At the r2SCAN+rVV10 level, a lone Ta adatom on 1.5% biaxially compressed Ir(111) shows a distance to the nearest Ir atom (at the easiest hop's saddle) of 2.33 Å, a height above the clean surface's outermost atom (at the easiest hop's saddle) of 1.86 Å, a Bader charge (at the easiest hop's saddle) of 1.21 e and a magnitude of its Hirshfeld spin moment (at the easiest hop's saddle) of 0.00 μB.